Calculated properties

RPBE//rev-vdW-DF2 predicts that RuO$_{3}$* → RuO$_{2}$* + O* on Ru(10-11) (remark: this method puts whole depositions too far uphill) has a reaction energy (each species adsorbed separately) of -1.36 eV.
RPBE//r²SCAN+rVV10 predicts that the reaction SiH3* → SiH* + H2(g) (elimination from an adsorbed fragment; the group's H leaves with one of its own H atoms) at two bonded surface atoms (Ge-SiH3 and Ge-H) on otherwise hydrogen-terminated Si(110) surface (periodic surface cell, 1.25 nm²) (remark: not checked against measurements) has a reaction energy (to the separated products) of 1.76 eV, a reaction energy (to the adsorbed products, before desorption) of 1.79 eV and a desorption energy of the gaseous product of -0.03 eV.
rev-vdW-DF2//r²SCAN+rVV10 predicts that the reaction AlMe2(OiPr) → AlC4H10O* + CH3* (AlMe2(OiPr) = isopropoxodimethylaluminium) on bare W(110) (1.13 nm² cell) (remark: not checked against measurements) has a reaction energy (from the separated reactants to the adsorbed products, with the surface annealed) of -2.96 eV.
r²SCAN+rVV10 predicts that the reaction O-AlMe2* + OH → O-AlMe(OH)* + Me (ligand's substitution by a radical; following O-H* + AlMe3 → O-AlMe2* + CH4; the grafted Al is bonded to one O and one OH of the surface) on α-cristobalite SiO2(101) with 4.9 single silanols per nm² (1.63 nm² cell) (remark: not checked against measurements) has a reaction energy (from the separated reactants to the separated products) of -2.36 eV, a reaction energy (from the separated reactants to the separated products, at the best site found) of -2.49 eV, a reaction energy (from the separated reactants to the adsorbed products, before desorption) of -2.55 eV and a desorption energy of the gaseous product of 0.20 eV.
optB88-vdW//rev-vdW-DF2 predicts that the reaction CH* → C* + H* on Mo(111) (remark: not checked against measurements) has a reaction energy (each species adsorbed separately) of 0.02 eV.
r²SCAN+rVV10 gives the etch step (*N)2SiF2 + CHF3(g) → (*N)SiF3 + *N(CHF2) (CHF3 breaking the Si-N back bond; once the site has reacted with 1 HF) on amorphous Si$_{3}$N$_{4}$ surface with 4.3 F/nm² and 4.3 NH/nm² (Si site with initial bond lengths Si-F 1.58, 1.58 Å and Si-N 1.72, 1.74 Å, breaking the 1.72 Å bond, 1.16 nm² cell) (remark: not checked against measurements; its edge-sharing tetrahedra may be unusually reactive; one patch of a glass that a learned potential made; one site of one small amorphous model; the surface is metastable, as it has a lower form) a reaction energy (from the separated reactants to the product) of -0.80 eV.
optB88-vdW//r²SCAN+rVV10 predicts that the reaction aniline → NHPh* + H* (by N-H scission) on clean Cu(111) (simulation cell cross-section 0.88 nm²) (remark: not checked against measurements) has a reaction energy (from the separated reactants to the adsorbed products, with the surface annealed) of -0.29 eV.
optB88-vdW//rev-vdW-DF2 gives CNH$_{2}$(ads) → NH$_{2}$(ads) + C(ads) on Si-terminated CoSi$_{2}$(111) (remark: not checked against measurements; the surface itself rearranges) a reaction energy (each species adsorbed separately) of 0.33 eV.
r²SCAN on r²SCAN+rVV10 geometries gives the reaction Si-O + NH3 → Si-NH2 + H-O of one molecule with one Si-O bond in porous organosilicate glass (SiCOH) with two methyl groups to three Si (modelled as Si27C18O45H54) (at one 1.62 Å bond picked as typical, with the attacked Si bonded to 3 O and 1 C, and the leaving O to 2 Si at an angle of 141° to the bond) (remark: the same calculation in r2SCAN+rVV10 missed its lab check on reaction energies; the glass is a bond-switching model) a reaction energy (from the free gas and the empty glass, negative if favourable) of 0.78 eV.
r²SCAN+rVV10//rev-vdW-DF2 predicts that the reaction Ti(NH3)(Cp)* → Ti(NH3)* + (Cp)* on N/Ti-terminated TiN(100) (remark: this method puts whole depositions too far uphill) has a reaction energy (each species adsorbed separately) of 1.84 eV.
optB88-vdW//rev-vdW-DF2 gives the reaction Rh(hfac)(CO)2* → Rh(CF3C(O)CC(CF3)O)(CO)2* + H* on Rh(111) (hfac: hexafluoroacetylacetonate) (remark: this method puts whole depositions too far uphill) a reaction energy (each species adsorbed separately) of 0.41 eV.
RPBE//r²SCAN+rVV10 gives the reaction O-H* + (O)2Sn(NMe2)2* → (O)3Sn(NMe2)* + HNMe2 (later ligand exchange; following O-H* + Sn(NMe2)4 → O-Sn(NMe2)3* + HNMe2 and then O-H* + O-Sn(NMe2)3* → (O)2Sn(NMe2)2* + HNMe2; the grafted Sn is bonded to two O of the surface) on hydroxylated rutile SnO$_{2}$(110) with 4.7 terminal and 4.7 bridging OH groups per nm² (periodic surface cell, 1.29 nm²) (remark: not checked against measurements; sensitive to the slab's thickness; the proton has already passed before the step; the starting fragment isn't quite the equation's) a reaction energy (to the separated products) of 1.03 eV and a reaction energy (to the separated products, at the best site found) of 0.16 eV.